r2SCAN on r2SCAN+rVV10 geometries gives a surface Al atom (bonded to 3 N, and to N of the adsorbate; level with the adsorbate-free surface's top heavy atom; Al-N 1.85 to 1.97 Å, Al-adsorbate N 1.95 Å) beside reacted Ta(NMe2)5 (split into C8H24N4Ta (on Al and N) and C2H6N (on Al)) on pristine AlN (10-10) facet (at a coverage of 0.59/nm²) (remark: other products may be lower) a Bader charge of Al (ground state) of 2.40 e and a Bader charge of Al (with the core hole, counting its charge) of 2.65 e.

r²SCAN gives La on Al's site next to a vacancy of Al in α-Al2O3 [R-3c] (charge -3) a Bader charge of Al (one atom 1.0 Å from the defect's centre) of 2.51 e, a Bader charge of O (one atom 1.1 Å from the defect's centre) of -1.61 e, a Bader charge of O (one atom 1.8 Å from the defect's centre) of -1.67 e, a Bader charge of O (one atom 2.1 Å from the defect's centre) of -1.67 e, a Bader charge of O (one atom 2.2 Å from the defect's centre) of -1.67 e and a Bader charge of O (one atom 2.5 Å from the defect's centre) of -1.67 e.

r²SCAN predicts that (111) cleavage through a layer of substitutional Al on Si sites in cubic CoSi2 [Fm-3m] (fluorite prototype, 2.05 Al/nm² or 1 per 4 primitive cells in the plane, uncharged cell, cleavage between planes with d = 1.53 Å, Si outermost on both fracture surfaces, Al on the surface once the cleaved slab is relaxed) has a Bader charge of Al of 1.59 e, a shortest Al-Co distance of 2.351 Å and a height of Al above the outermost host atom of 0.15 Å.

r2SCAN on r2SCAN+rVV10 geometries predicts that an Al atom (in C4H10AlO; bonded to O and C, and to 3 O of the surface) of the adsorbed product of the step O-H* + AlMe2(OiPr) → O-AlMe(OiPr)* + CH4 on hydroxyl-covered monoclinic ZrO2(001) with a bridging OH density of 7.5 × 10¹⁴ cm⁻² (at a coverage of 0.93/nm²) (remark: the product may have lower forms) has a Bader charge of Al (ground state) of 2.44 e, a Bader charge of Al (with the core hole, counting its charge) of 2.75 e and an adsorbate's gain of Bader electrons with the core hole (which overstates the charge transfer) of 0.32.

r²SCAN gives tetragonal NbAl3 [I4/mmm] (tetragonal D0_22-ordered, space group I4/mmm (No. 139)) a Bader charge of Al (on the site beside 8 Al and 4 Nb) of 0.14 e.

r²SCAN gives a complex of F substituting for O and Al substituting for Sc in bixbyite Sc2O3 (charge +1, on the Sc site with 6 O at 2.12 Å, atom: Al with 5 O at 1.85 to 1.94 Å and 1 F at 2.29 Å, part of the defect) a Bader charge of Al (ground state) of 2.51 e.